Task: estimate the r2SCAN result for Zn$_6$PtIr (No. 69).
Answer: real part of the dielectric function at 633 nm -12 and ε$_2$ at 633 nm 16

Q: What does r2SCAN give for Ca8Au2N3 (C2/m)?
A: The Ca 3d PDOS at E$_F$ (states/eV/Ca atom) is 0.21, the Au 5d PDOS at E$_F$ (states/eV/Au atom) is 0.018 and the N 2p PDOS at E$_F$ (states/eV/N atom) is 0.081.